DFT results

## CuGaSi2O6 (space group R3), at 5 GPa
TASK results
remark: doubtful
direction-averaged hole mass mh (harmonic mean): 4.840 m_0

## Na₄CdAs₂ (space group No. 166), -1.2% (0001) biaxial strain
optB88-vdW results
direction-averaged hole mass mh (harmonic mean): 0.643 m_0
strain energy: 1.422 meV per atom
mean biaxial stress (tension positive): -0.682 GPa

## RbAs₄N₃O₆ (space group No. 191)
r²SCAN+D3(BJ) results
direction-averaged hole mass mh (harmonic mean): 2.080 m_0
median photon energy of the optical transitions: 7.782 eV

## ordered Cs₀.₂₅K₀.₂₅Na₀.₅MgAs (space group No. 107)
DFT-PBEsol results
direction-averaged hole mass mh (harmonic mean): 0.605 m_0

## Mg₂SnS₄ (space group No. 121)
BLYP+D3(BJ) results
direction-averaged hole mass mh (harmonic mean): 0.820 m_0
G_Hill: 15.09 GPa
VRH Young's modulus: 39.56 GPa
elastic stiffness constant C11: 42.24 GPa
elastic stiffness constant C12: 25.50 GPa

## TlGeSbBr₆ (space group No. 149)
DFT-PBEsol results
direction-averaged hole mass mh (harmonic mean): 0.477 m_0

## RaMgSbH (space group No. 156)
DFT (r2SCAN) results
direction-averaged hole mass mh (harmonic mean): 0.473 m_0
G_Hill: 24.34 GPa
VRH Young's modulus: 59.45 GPa
elastic stiffness constant C11: 82.59 GPa
elastic stiffness constant C12: 27.17 GPa

## Ca₅TaSb₃O₁₅ (space group No. 156)
DFT-PBEsol results
direction-averaged hole mass mh (harmonic mean): 1.585 m_0

## ScSiGeTaO₈ (space group No. 119)
DFT (r2SCAN) results
direction-averaged hole mass mh (harmonic mean): 3.232 m_0

## tungsten(VI) chloride (space group No. 148), 4.5 GPa
HLE17 results
direction-averaged hole mass mh (harmonic mean): 0.932 m_0

## Al4ZrGeS10 (space group Amm2), -0.5% biaxial strain in the (100) plane
GLLB-SC results
direction-averaged hole mass mh (harmonic mean): 0.591 m_0

## ordered Ta₀.₅Nb₀.₅N (space group No. 44), -3% (001) biaxial strain
SCAN results
remark: doubtful: the gap is so narrow that the bands may be inverted
direction-averaged hole mass mh (harmonic mean): 0.723 m_0

## calcite-type indium orthoborate
DFT (r2SCAN) results
direction-averaged hole mass mh (harmonic mean): 1.566 m_0

## C10H14O4Pt (space group P-1)
rVV10 results
remark: doubtful
direction-averaged hole mass mh (harmonic mean): 2.429 m_0

## RbLiPbF₆ (space group No. 149)
DFT (r2SCAN) results
remark: doubtful
direction-averaged hole mass mh (harmonic mean): 5.829 m_0

## antimony(V) chloride (space group No. 194), 1 GPa
vdW-DF-cx results
remark: doubtful
direction-averaged hole mass mh (harmonic mean): 3.704 m_0

## HfZrSiO₆ (space group No. 107), fixed HfZrTiO₆ cell
DFT-PBEsol results
remark: doubtful
direction-averaged hole mass mh (harmonic mean): 0.784 m_0

## CdZnS2 (space group P3m1), -1% biaxial strain in the (0001) plane
DFT-PBEsol results
direction-averaged hole mass mh (harmonic mean): 0.425 m_0
strain energy: 1.826 meV per atom
mean biaxial stress (tension positive): -1.155 GPa

## strontium metatantalate (space group No. 12), +1.5% (100) biaxial strain, out-of-plane dimension fixed
DFT-PBEsol results
direction-averaged hole mass mh (harmonic mean): 1.223 m_0
strain energy: 4.325 meV per atom
mean biaxial stress (tension positive): 3.416 GPa

## ScGe₂SbTe₅ (space group No. 156)
TASK results
direction-averaged hole mass mh (harmonic mean): 0.085 m_0

## C22H25Br2NO2S2Si (space group P-1)
DFT-PBEsol results
direction-averaged hole mass mh (harmonic mean): 3.595 m_0

## ordered Sn₀.₆₂₅Ge₀.₃₇₅O (space group No. 99), +1.5% (001) biaxial strain, out-of-plane dimension fixed
DFT (r2SCAN) results
direction-averaged hole mass mh (harmonic mean): 3.179 m_0

## Hf₃Si₃N₈ (space group No. 146)
DFT-PBEsol results
direction-averaged hole mass mh (harmonic mean): 1.545 m_0

## SrPdBr₆ (space group No. 148)
DFT (LDA) results
direction-averaged hole mass mh (harmonic mean): 2.913 m_0
G_Hill: 9.54 GPa
VRH Young's modulus: 26.45 GPa
elastic stiffness constant C11: 57.11 GPa
elastic stiffness constant C12: 32.41 GPa

## C6H2B2Cl2O4 (space group P-1), at 2 GPa
DFT (LDA) results
remark: doubtful
direction-averaged hole mass mh (harmonic mean): 1.572 m_0

## MgBeZn4S6 (space group Cm), +2% uniaxial strain along [100]
DFT (r2SCAN) results
direction-averaged hole mass mh (harmonic mean): 0.618 m_0
strain energy: 2.188 meV per atom
uniaxial stress (+ tensile, − compressive): 1.904 GPa

## CsK₂Ag₃C₆ (space group No. 12), fixed RbK₂Ag₃C₆ cell
DFT-PBEsol results
direction-averaged hole mass mh (harmonic mean): 0.921 m_0

## Cd₂Zn₅S₄Se₃ (space group No. 160)
DFT-PBEsol results
direction-averaged hole mass mh (harmonic mean): 0.385 m_0

## La3Li3Bi4 (space group I-43d)
EV93 results
direction-averaged hole mass mh (harmonic mean): 0.437 m_0

## LuBiC₃N₆ (space group No. 146), +2% (0001) biaxial strain
LAK results
remark: doubtful
direction-averaged hole mass mh (harmonic mean): 1.911 m_0

## potassium hydrogen fluoride (space group No. 194), fixed TlHF₂ cell
hybrid DFT (HSE06) results
remark: doubtful
direction-averaged hole mass mh (harmonic mean): 5.816 m_0

## ordered SrZr₀.₅Ti₀.₅O₃ (space group No. 12)
DFT-PBEsol results
remark: doubtful
direction-averaged hole mass mh (harmonic mean): 2.086 m_0